DFT results

crystal; case; functional; remark; ¹⁷O quadrupole coupling C_Q (eQV_zz/h) [MHz]; quadrupole asymmetry parameter η
amorphous InGaZnO4; "O atom (bonded to 2 Ga and 1 Zn; 2.81 Å from the defect) at an O vacancy holding one H (charge -1; as H on metal; the missing O was bonded to 1 In, 2 Ga and 1 Zn; nearest metals Ga at 2.0 Å, Zn at 2.0 Å, Ga at 2.2 Å, In at 2.4 Å and Zn at 3.3 Å)"; r²SCAN; "such values missed their lab check; a learned potential made the glass; it may ionize in a larger cell; metals trap two of the electrons, and in HSE06 such forms are almost never as stable as charge +1"; 4.41; 0.73